First-principles data

crystal  space group  system  theory  remark  result
Hf<sub>2</sub>NbN<sub>3</sub>(001) surface  Immm, orthorhombic  d<sub>slab</sub> = 14.2 Å  PBEsol  -  surface energy per unit area 3.00 J/m^2
InGaAlAs3  Imm2  (010) surface, 4.2 Å film  RPBE  -  electron affinity 3.73 eV
YbScSi<sub>2</sub>  Amm2, orthorhombic  substitutional Ga on the Si site (Ga<sub>Si</sub>) (8-fold site), with 25% gallium and +0.75% equibiaxial strain parallel to (100) in the ordered crystal's frame  PW91  -  near-Fermi-level density of states (DOS, window half-width ≈ 0.4 eV) 1.633 states/eV per atom
MoNiSi  F-43m, cubic  neutral missing Ni atom (v<sub>Ni</sub>), 24 atoms/cell  PBEsol  doubtful  cell spin magnetic moment 2.482 Bohr magnetons